Computed values

Formula, Symmetry, System, Functional, Result
trigonal CSiTiV, "P-3m1, #164", uniaxially strained by -2.4% along [0001], r²SCAN, atomic volume 11.9 Å3/atom
rhombohedral Co₃Nb₂Zn₂, "R-3m, #166", NSP calculation, HSE, density of states within about 0.4 eV of the Fermi energy 0.317 states/eV per atom
Y6Si2PTe3, C2/m, +3% biaxial strain in the (001) plane, SOGGA, computed bandgap energy 0.00 eV
tetragonal U₂W, "I4/mmm, #139", -, HSE, enthalpy of formation 0.24 eV atom⁻¹
MnCu3Zn4, P4/mmm, -, PBEsol+DMFT, largest lasting magnetic moment of any d shell in the paramagnetic regime 2.623 Bohr magnetons; maximum equal-time d-shell moment 2.979 Bohr magnetons
cubic Cu₃Mn₄O₁₂Sm, "Im-3, #204", -, PBE+U, enthalpy of formation -1.85 eV atom⁻¹
hexagonal MoSe₈Ta₂W, "P-6m2, #187", uniaxially strained by +1.6% along [11-20], SOGGA, density of states within about 0.4 eV of the Fermi energy 0.369 states/eV per atom
L12 Mn3Ge, Pm-3m, -0.8% biaxial strain in the (111) plane, PBEsol+DMFT, largest lasting magnetic moment of any d shell in the paramagnetic regime 2.770 Bohr magnetons; maximum equal-time d-shell moment 3.155 Bohr magnetons
cubic HfW₄Zr, "F-43m, #216", -, HSE12s+SOC, computed bandgap energy 0.00 eV
rhombohedral Cu₄Pt₃, "R3m, #160", +1% equibiaxial strain in (0001), HSE, density of states within about 0.2 eV of the Fermi energy 0.333 states/eV per atom
Ba2GeSe2S2, P21/m, on the lattice of Ba2SiSe2S2, HSE, average nearest-neighbor distance 2.506 Å; average of the 4 shortest interatomic distances from the Ge site 2.271 Å
tetragonal Au₄Pt₄Zr, "I4/mmm, #139", -, TASK, computed bandgap energy 0.00 eV
Ti2V2C3, R-3m, -, HSE, computed bandgap energy 0.00 eV
tetragonal AlCuOSe, "P4/nmm, #129", 0.5 GPa, DFT-LDA, density of states within about 0.2 eV of the Fermi energy 0.251 states/eV per atom
CsVSe2, C2/c, no spin, GGA-PBEsol, atomic volume 31.8 Å3/atom
trigonal AcLi₂NaP₂, "P-3m1, #164", -, r²SCAN, enthalpy of formation -1.08 eV atom⁻¹